Calculations on interstitial H in amorphous InGaZnO4 (charge -1, with H bonded to Zn at 1.67 Å, Zn at 1.68 Å, and 2.61 Å from the nearest O) with DFT (r2SCAN) (remark: a learned potential made the glass; this method's wavenumbers just missed their lab check) yield a top harmonic frequency among the H vibrations of 1642 cm-1 and a Bader charge on H of -0.45 e.